formula & space group & case & method & result \\
\hline
intermetallic Ba3Ag2 & R-3, no. 148 & Au_{Ag} defect, site fraction 1/12 & HSE06 & substitutional energy -0.92 eV \\
Mg2Cd3S4Se & R3m, no. 160 & Mn_{Cd} defect (site 3 of 3), dopant: Mn, 8.33% & HSE06 & calculated widest DOS gap near the Fermi level E_F 2.153 eV; calculated energy gap between occupied and unoccupied states 2.153 eV; net spin magnetic moment per cell 5 μ_B; maximum atom-resolved spin moment 4.497 μ_B \\